Simulation summary

| formula | space group | measured | functional | theoretical bandgap energy E$_g$ from HISS [eV] | theoretical difference between the lowest direct and fundamental band gaps (E$_{dir}$ − E$_g$) in HISS [eV] |
|---|---|---|---|---|---|
| CdLi$_2$SiO$_4$ | Pnma | - | HISS | 5.55 | 0.19 |
| wurtzite aluminum nitride | P6$_3$mc | band gap 6.2 eV (wurtzite, 300 K, direct) | HISS | 6.61 | 0.00 |